We ran r²SCAN on a (11-20) slab of hexagonal V4AuC2S (P-6m2, No. 187) (t_film = 4.5 Å) and found that its mean NN distance is 2.084 Å, its geometric slab thickness excluding atomic radii is 4.074 Å and its separation of the closest pair of atoms is 1.939 Å.